First-principles data

Calculations on an O atom (neighbours In at 2.10 Å (which has 5 O), In at 2.18 Å (5 O), In at 2.35 Å (5 O), In at 2.38 Å (5 O); 2.6 Å from the defect) at an O vacancy holding two H (charge 0; as two H on metals; the missing O was bonded to 4 In; nearest metals In at 2.2 Å, In at 2.2 Å, In at 2.2 Å, In at 2.4 Å and In at 3.7 Å) in a-In-Ga-O (cation ratio In:Ga = 3:1) with HSE06 ΔSCF on r2SCAN geometries (remark: not checked against measurements; a learned potential made the glass) yield an O 1s chemical shift in binding energy, referenced to the average of all O sites in the defect-free film of -0.11 eV.
With PBEsol ΔSCF on HSE06 geometries, we obtain for an O atom (bonded to 2 Zn at 1.87 to 2.12 Å, 1 Ga at 1.90 Å and 1 In at 2.29 Å; 4.5 Å from the defect's centre; 1.4 Å into the amorphous InGaZnO4 from the interface) at an O vacancy (charge +2; 2.4 Å into the amorphous InGaZnO4 from the interface) in a stack of amorphous HfO2 on amorphous InGaZnO4 (remark: atoms' shifts narrowly missed their lab check; one small model of the interface; includes a wider rearrangement of the stack; atoms move off their sites) a ΔBE(O 1s) vs. the interior mean of defect-free amorphous InGaZnO₄ of 0.23 eV, an initial-state O 1s CLS vs. the mean line of the defect-free a-InGaZnO₄ interior of 0.27 eV and a final-state contribution to the O 1s core-level shift relative to the mean line inside defect-free amorphous InGaZnO₄ of -0.04 eV.
With r2SCAN ΔSCF, we obtain for an O atom (of a hydroxyl; neighbours Zn at 2.11 Å (which has 5 O), Zn at 2.13 Å (4 O), In at 2.32 Å (5 O); H at 0.989 Å; 0.99 Å from the defect) at interstitial H (charge +1; as a hydroxyl; nearest metals Zn at 2.4 Å, Zn at 2.5 Å, Zn at 2.6 Å, In at 2.7 Å and Zn at 3.0 Å) in a-In-Zn-O (cation ratio In:Zn = 1:2) (remark: a learned potential made the glass; without the cell's charged background, about 0.2 eV higher per unit of positive charge) an O 1s chemical shift in binding energy, referenced to the average of all O sites in the defect-free film of 1.41 eV.
With HSE06 ΔSCF on r2SCAN geometries, we obtain for the Sr-N pair (Sr_Zr–N_O) in monoclinic ZrO₂ (charge +3, on the O site with 3 Zr at 2.05 to 2.16 Å, atom: O with 1 N at 1.27 Å, 2 Zr at 2.27 to 2.60 Å and 1 Sr at 2.41 Å, 1.3 Å from the defect) (remark: such values missed their lab check) an O 1s XPS chemical shift vs. the equivalent site in the defect-free crystal of 4.98 eV and an O 1s core-level binding energy shift relative to the average over O sites in the perfect crystal of 4.73 eV.
Calculations on an O atom (neighbours Ga at 1.84 Å (which has 4 O), Zn at 1.99 Å (3 O), Ga at 2.17 Å (5 O), Zn at 2.24 Å (3 O); 2.89 Å from the defect) at an O vacancy holding one H (charge -1; as H on metal; the missing O was bonded to 1 Ga and 2 Zn; nearest metals Ga at 1.7 Å, Zn at 2.0 Å, Zn at 2.3 Å, Zn at 2.8 Å and Ga at 3.6 Å) in amorphous Ga-Zn oxide (Ga:Zn = 1:1) with r2SCAN ΔSCF (remark: not checked against measurements; a learned potential made the glass; it may ionize in a larger cell; metals trap two of the electrons; without the cell's charged background, about 0.2 eV higher per unit of positive charge) yield an O 1s chemical shift in binding energy, referenced to the average of all O sites in the defect-free film of -0.18 eV.
With LAK ΔSCF on r2SCAN geometries, we obtain for an O atom (neighbours Ga at 1.90 Å (which has 4 O), In at 2.06 Å (4 O), In at 2.16 Å (5 O); 2.0 Å from the defect) at an O vacancy holding one H (charge -1; as H on metal; the missing O was bonded to 3 In and 1 Ga; nearest metals In at 1.9 Å, Ga at 2.1 Å, In at 2.1 Å, In at 2.6 Å and In at 3.3 Å) in a-In-Ga-O (cation ratio In:Ga = 2:1) (remark: not checked against measurements; a learned potential made the glass; the structure isn't a minimum in HSE06; it may ionize in a larger cell; metals trap two of the electrons, and in HSE06 such forms are almost never as stable as charge +1; without the cell's charged background, about 0.2 eV higher per unit of positive charge) an O 1s chemical shift in binding energy, referenced to the average of all O sites in the defect-free film of 0.12 eV.
With PBEsol ΔSCF on HSE06+D3(BJ) geometries, we obtain for an O atom (bonded to 3 Si at 1.76 to 1.78 Å; 5.0 Å from the defect's centre; 5.9 Å into the amorphous SiO2 from the interface) at an O vacancy (charge +2; 2.7 Å into the amorphous SiO2 from the interface) in a stack of amorphous SiO₂ on single-layer MoS₂ (remark: atoms' shifts narrowly missed their lab check; one small model of the interface; atoms move off their sites; not converged with the cell's size) a XPS binding-energy shift of O 1s from the same atom's defect-free value of 3.28 eV, an O 1s chemical shift due to initial-state effects, relative to the same atom in the defect-free system of 3.65 eV and a ΔE_B^final(O 1s), screening term only, vs. the same atom without the defect of -0.37 eV.
Calculations on an O atom (bonded to 1 H at 0.96 Å, 1 Ga at 2.17 Å, 1 Zn at 2.19 Å and 1 In at 2.28 Å; bonded to the added H; 1.0 Å into the amorphous InGaZnO4 from the interface) at an O vacancy with added H and F (charge +2; 0.1 Å into the amorphous Al2O3 from the interface) in a stack of a-Al₂O₃/a-InGaZnO₄ stack with HSE06 ΔSCF (remark: atoms' shifts narrowly missed their lab check; one small model of the interface; includes a wider rearrangement of the stack) yield a XPS binding-energy shift of O 1s from the same atom's defect-free value of 2.45 eV.
Calculations on an O atom (neighbours Zn at 1.97 Å (which has 4 O), Zn at 2.02 Å (4 O), In at 2.15 Å (5 O), In at 2.32 Å (5 O)) in amorphous In-Zn oxide (In:Zn = 1:1) (defect-free, quenched sample 5) with r2SCAN ΔSCF (remark: not checked against measurements; a learned potential made the glass) yield an O 1s chemical shift in binding energy, referenced to the average of all O sites in the defect-free film of 0.15 eV.
With r2SCAN ΔSCF on HSE06 geometries, we obtain for an O atom (bonded to 2 Al at 1.79 to 1.81 Å and 1 Zn at 1.92 Å; bonded to the added Zn; 5.2 Å into the amorphous Al2O3 from the interface) at Zn on Al's site (charge -1; 5.2 Å into the amorphous Al2O3 from the interface) in a stack of a-Al₂O₃/a-InGaZn₄O₇ stack (remark: atoms' shifts narrowly missed their lab check; one small model of the interface) a ΔBE(O 1s) vs. the interior mean of defect-free amorphous Al₂O₃ of -0.69 eV.
Calculations on an O atom (bonded to 3 Al at 1.75 to 1.93 Å; 1.2 Å from the defect's centre; 3.1 Å into the amorphous Al2O3 from the interface) at an O vacancy (charge +2; 3.1 Å into the amorphous Al2O3 from the interface) in a stack of a-HfO₂/a-Al₂O₃ stack with PBEsol ΔSCF on HSE06 geometries (remark: atoms' shifts narrowly missed their lab check; one small model of the interface; atoms move off their sites; the defect has rebonded away from its first site) yield a XPS binding-energy shift of O 1s from the same atom's defect-free value of 1.26 eV, an O 1s chemical shift due to initial-state effects, relative to the same atom in the defect-free system of 1.26 eV and a ΔE_B^final(O 1s), screening term only, vs. the same atom without the defect of 0.00 eV.
Calculations on an O atom (neighbours In at 2.14 Å (which has 5 O), In at 2.16 Å (5 O), In at 2.21 Å (5 O), In at 2.23 Å (6 O); 2.68 Å from the defect) at an O vacancy holding one H (charge +1; as H on metal; the missing O was bonded to 4 In; nearest metals In at 2.1 Å, In at 2.2 Å, In at 2.3 Å, In at 2.8 Å and In at 3.8 Å) in amorphous 4:1:1 indium-gallium-zinc oxide with HSE06 ΔSCF on r2SCAN geometries (remark: not checked against measurements; a learned potential made the glass; without the cell's charged background, about 0.2 eV higher per unit of positive charge) yield an O 1s chemical shift in binding energy, referenced to the average of all O sites in the defect-free film of 0.34 eV.
Calculations on a substitutional Sb impurity at the Ga site in InGaZnO₄ in P2/m, no. 10 (Ga and Zn ordered in rows, charge 0, atom: O with 1 Sb at 2.02 Å, 2 Zn at 2.02 Å and 1 Ga at 2.30 Å, 2.0 Å from the defect) with PBEsol ΔSCF on r2SCAN geometries (remark: such values missed their lab check) yield an O 1s XPS chemical shift vs. the equivalent site in the defect-free crystal of 0.02 eV and an O 1s core-level binding energy shift relative to the average over O sites in the perfect crystal of 0.12 eV.
Calculations on an O atom (bonded to 1 C at 1.47 Å and 1 Si at 1.65 Å with an angle of 128°; 5.0 Å from the defect's centre; 1.2 Å into the amorphous SiO2 from the interface) at an O vacancy (charge 0; 0.3 Å into the amorphous SiO2 from the interface) in a stack of SiO₂ film on (1-100)-oriented 4H-SiC with r2SCAN ΔSCF on HSE06 geometries (remark: atoms' shifts narrowly missed their lab check; one small model of the interface) yield a ΔBE(O 1s) vs. the interior mean of defect-free amorphous SiO₂ of -0.32 eV.
Calculations on the vacancy-Hf pair (V_Ge–Hf_Ge) in quartz-type GeO₂ (charge 0, atom: O with 1 Ge at 1.72 Å and 1 Hf at 2.01 Å, 2.0 Å from the defect) with HSE06 ΔSCF on r2SCAN geometries (remark: such values missed their lab check) yield an O 1s core-level binding energy shift from the defect-free crystal of -1.22 eV.
With r2SCAN ΔSCF on HSE06 geometries, we obtain for an O atom (bonded to 1 Ga at 1.79 Å and 2 Zn at 1.93 to 1.94 Å; 2.5 Å from the defect's centre; 0.5 Å into the amorphous InGa3Zn2O8 from the interface) at an O vacancy with added 2 F (charge 0; 2.4 Å into the amorphous InGa3Zn2O8 from the interface) in a stack of a-HfO₂/a-InGa₃Zn₂O₈ stack (remark: atoms' shifts narrowly missed their lab check; one small model of the interface) a ΔBE(O 1s) vs. the interior mean of defect-free amorphous InGa₃Zn₂O₈ of -0.54 eV.
Calculations on a substitutional Cu impurity at the La site in A-La₂O₃ (charge 0, atom: O with 3 La at 2.27 to 2.33 Å, 2.5 Å from the defect) with PBEsol ΔSCF on r2SCAN geometries (remark: such values missed their lab check) yield an O 1s XPS chemical shift vs. the equivalent site in the defect-free crystal of -0.48 eV and an O 1s core-level binding energy shift relative to the average over O sites in the perfect crystal of -0.35 eV.
Calculations on an O atom (bonded to Mo; accepting an H bond from N; one of 2 alike) of intact adsorbed MoO2Cl2 on GaN(10-10) with one NH₂ on each surface Ga atom and one H on each surface N atom (adsorbed at a surface density of 1.01 × 10¹⁴ per cm²) with HSE06 ΔSCF on r2SCAN+rVV10 geometries (remark: not checked against measurements; less sure, as electrons probably drifted into a level that the hole pulls down) yield an O 1s XPS chemical shift referenced to the O atom bonded to Mo in the free MoO₂Cl₂ molecule of -3.63 eV.
With LAK ΔSCF on r2SCAN geometries, we obtain for an O atom (of a hydroxyl; neighbours Ga at 1.86 Å (which has 5 O), In at 2.28 Å (5 O); H at 0.973 Å; 0.97 Å from the defect) at interstitial H (charge +1; as a hydroxyl; nearest metals Ga at 2.5 Å, In at 2.9 Å, In at 2.9 Å, Ga at 3.0 Å and Ga at 3.2 Å) in amorphous In-Ga oxide (In:Ga = 1:2) (remark: a learned potential made the glass; the structure isn't a minimum in HSE06; without the cell's charged background, about 0.2 eV higher per unit of positive charge) an O 1s chemical shift in binding energy, referenced to the average of all O sites in the defect-free film of 1.56 eV.
Calculations on an O atom (neighbours Ga at 1.85 Å (which has 4 O), Ga at 1.91 Å (3 O), Ga at 1.92 Å (4 O); 2.61 Å from the defect) at interstitial H (charge -1; as H on metal; nearest metals Ga at 1.5 Å, Ga at 2.2 Å, Ga at 2.7 Å, Ga at 2.8 Å and Ga at 2.9 Å) in amorphous Ga₂O₃ with HSE06 ΔSCF on r2SCAN geometries (remark: not checked against measurements; a learned potential made the glass; usually not the lowest form at this charge; without the cell's charged background, about 0.2 eV higher per unit of positive charge) yield an O 1s chemical shift in binding energy, referenced to the average of all O sites in the defect-free film of 0.00 eV.
Calculations on an O atom (of a hydroxyl; neighbours Ga at 1.88 Å (which has 4 O), Ga at 1.92 Å (5 O); H at 0.981 Å; 0.98 Å from the defect) at interstitial H (charge +1; as a hydroxyl; nearest metals Ga at 2.4 Å, Ga at 2.6 Å, Ga at 2.8 Å, In at 3.1 Å and Zn at 3.1 Å) in amorphous 2:1:1 indium-gallium-zinc oxide with HSE06 ΔSCF on r2SCAN geometries (remark: a learned potential made the glass; without the cell's charged background, about 0.2 eV higher per unit of positive charge) yield an O 1s chemical shift in binding energy, referenced to the average of all O sites in the defect-free film of 2.20 eV.
With r2SCAN ΔSCF on HSE06 geometries, we obtain for an O atom (bonded to 2 Si at 1.67 to 1.68 Å with an angle of 139°; 1.7 Å from the defect's centre; at the interface) at a Si dangling bond (backed by two Si and one O) (charge 0; spin moment 1 μB; 0.7 Å into the Si from the interface) in a stack of HfSiO₄/Si(001) (remark: atoms' shifts narrowly missed their lab check; one small model of the interface; the mean of any spin-split line) a XPS binding-energy shift of O 1s from the same atom's defect-free value of -0.08 eV.
Calculations on an O atom (neighbours Zn at 1.97 Å (which has 4 O), In at 2.04 Å (4 O), In at 2.10 Å (6 O); 2.36 Å from the defect) at interstitial H (charge -1; as H on metal; nearest metals Zn at 1.6 Å, Zn at 1.7 Å, Zn at 2.0 Å, Zn at 2.6 Å and Zn at 3.4 Å) in a-In-Zn-O (cation ratio In:Zn = 1:3) with r2SCAN ΔSCF (remark: not checked against measurements; a learned potential made the glass; usually not the lowest form at this charge; without the cell's charged background, about 0.2 eV higher per unit of positive charge) yield an O 1s chemical shift in binding energy, referenced to the average of all O sites in the defect-free film of -0.50 eV.
Calculations on the O atom (of those within 4 Å) whose 1s level changes most at an O vacancy (charge 0) in amorphous In-Ga oxide (In:Ga = 1:1) with r2SCAN ΔSCF (remark: not checked against measurements; a learned potential made the glass; some sites may ionize in a larger cell; some sites aren't minima in HSE06; some sites include a lasting rearrangement of the glass) yield a ΔE_B(O 1s) averaged over the 3 sites with a first coordination shell of 2 In and 2 Ga, measured from the mean O value in the film without defects of 0.11 eV, a mean O 1s core-level binding-energy shift over the 3 sites bonded to 3 In (relative to the O mean in the defect-free film) of -0.51 eV, a ΔE_B(O 1s) averaged over the 3 sites with a first coordination shell of 3 In and 1 Ga, measured from the mean O value in the film without defects of -0.04 eV and a ΔE_B(O 1s) averaged over the 5 sites with a first coordination shell of 1 In and 2 Ga, measured from the mean O value in the film without defects of -0.18 eV.